Computed values

Q: What does r2SCAN give for neutral Vac_S (site 1 of 3) in TiMoS3Te (P3m1) (24-atom supercell, referenced to the pure elements) (remark: doubtful: it includes the strain energy of another functional's geometry)?
A: The defect formation enthalpy ΔH_f is 1.3 eV.